## Co3RuSb12 (R-3)
r²SCAN results
energy of formation: -0.14 eV per atom

## ScRuAl (Imma)
r²SCAN results
energy of formation: -0.65 eV per atom

## VMnGa₂ (P4/mmm)
r²SCAN results
energy of formation: -0.25 eV per atom

## Ta₅Ga₁₃ (Cmmm)
r²SCAN results
energy of formation: -0.23 eV per atom